Fm-3m Al(100) on P-4m2 AlInP2(001) [zincblende (100)], fit 4 | r2SCAN+rVV10 with HSE06 band edges (remark: this method failed a lab check: a barrier's change between two metals on one substrate) | Ec − EF at the interface: 1.08 eV | EF − Ev at the interface: 1.10 eV
film of TbAs(100) on Ag2ZnSnS4(001) | r2SCAN+rVV10 with HSE06 band edges (remark: this method failed a lab check: a barrier's change between two metals on one substrate; 4f levels left out) | Ec − EF at the interface: 0.314 eV | EF − Ev at the interface: 1.01 eV
Ir(111) in contact with Al2SiO5(101) | r2SCAN+rVV10 with HSE06 band edges | Ec − EF at the interface: 3.40 eV
film of TaNi2(112) on monoclinic Al2O3(100) | r2SCAN+rVV10 with HSE06 band edges (remark: this method failed a lab check: a barrier's change between two metals on one substrate) | Ec − EF at the interface: 1.97 eV | EF − Ev at the interface: 4.67 eV